Compound & Symmetry & Method & Remark & Energy of mixing from NbPtAl2 and TaPtAl2 in the P4/mmm structure [meV/atom] \\
\hline
TaNb2Pt3Al6 & Cmmm & MS2 & doubtful: it includes the strain energy of another functional's geometry & 1.232 \\